{"formula": "Al(N(CH3)2)(CH3)2 adsorbed on Mo(321)", "xc": "detailed balance with unit sticking on rev-vdW-DF2", "remark": "this method missed its lab check on binding energies; some starts fell apart, so it may be short-lived", "log10 of the desorption rate constant in s⁻¹ (200 °C)": -12.4, "log10 of the desorption rate constant in s⁻¹ (300 °C)": -6.9, "log10 of the desorption rate constant in s⁻¹ (400 °C)": -3.1}
{"formula": "C6H6 on Si-terminated tetragonal WSi2(112)", "xc": "detailed balance with unit sticking on r2SCAN+rVV10//rev-vdW-DF2", "remark": "the same calculation in rev-vdW-DF2 missed its lab check on binding energies", "log10 of the desorption rate constant in s⁻¹ (200 °C)": 5.8, "log10 of the desorption rate constant in s⁻¹ (300 °C)": 7.8, "log10 of the desorption rate constant in s⁻¹ (400 °C)": 9.1}